Calculated properties

## OH- and H-passivated Ge(100)-2×1 (one of each per dimer, OH lining one side of the row and H the other), surface O atom (bonded to Ge, and to Zn of the adsorbate; level with the adsorbate-free surface's top heavy atom) beside the adsorbed product of the step O-H* + ZnEt2 → O-ZnEt* + C2H6, surface coverage 0.78 nm⁻²
r²SCAN+rVV10 results
remark: the product may have lower forms
d(O–Ge): 1.75 Å
O(surface)-Zn(adsorbate) bond distance: 1.82 Å

## hexagonal La2O3 in P-3m1, Ge on La's site next to interstitial O, charge -1, C1 but nearly Cs symmetry
RPBE at r²SCAN's lattice results
remark: the structure may be metastable in r2SCAN; the structure changed as it relaxed
d(O–Ge) at the defect: 1.757 Å